Computed values

formula & symmetry & case & theory & result \\
\hline
TbFe6Ge6 & Immm & - & r²SCAN+DMFT at 600 K with a fixed double counting & relative change in ρ at one-tenth of the assumed scattering rate 18 %; electronic thermal conductivity κ$_{e}$ in the paramagnetic state at 600 K from DMFT 11.6 W/m-K \\
BaNd$_{2}$Mn$_{2}$O$_{7}$ & #139 & - & PBEsol+DMFT at 600 K & relative change in ρ at one-tenth of the assumed scattering rate 5 %; electronic thermal conductivity κ$_{e}$ in the paramagnetic state at 600 K from DMFT 1.4 W/m-K; DMFT-calculated S²/ρ in the PM phase at 600 K 0.1 μW/(cm K²) \\
LiNiO$_{2}$ & #12 & - & r²SCAN+DMFT at 600 K & relative change in ρ at one-tenth of the assumed scattering rate 37 %; electronic thermal conductivity κ$_{e}$ in the paramagnetic state at 600 K from DMFT 1.8 W/m-K \\
Mn$_{3}$Co$_{4}$Ga & #139 & j: 0.2, double counting: fixed, bands: r2scan, kelvin: 600 & r²SCAN+DMFT at 600 K with J = 0.2 eV and a fixed double counting & relative change in ρ at one-tenth of the assumed scattering rate 55 % \\
Co$_{3}$Zn$_{5}$ & #65 & - & r²SCAN+DMFT at 600 K with a fixed double counting & relative change in ρ at one-tenth of the assumed scattering rate 61 % \\
HfMn$_{2}$ & #194 & - & r²SCAN+DMFT at 600 K with a fixed double counting & relative change in ρ at one-tenth of the assumed scattering rate 24 %; DMFT-calculated S²/ρ in the PM phase at 600 K 0.1 μW/(cm K²); electronic thermal conductivity κ$_{e}$ in the paramagnetic state at 600 K from DMFT 11.8 W/m-K \\
Tc7Ni9 & I4/mmm & - & r²SCAN+DMFT at 600 K with a fixed double counting & relative change in ρ at one-tenth of the assumed scattering rate 76 % \\
Ca$_{2}$HoBiMn$_{4}$O$_{12}$ & #6 & - & PBEsol+DMFT at 600 K & relative change in ρ at one-tenth of the assumed scattering rate 8 %; electronic thermal conductivity κ$_{e}$ in the paramagnetic state at 600 K from DMFT 2.3 W/m-K; DMFT-calculated S²/ρ in the PM phase at 600 K 0.5 μW/(cm K²) \\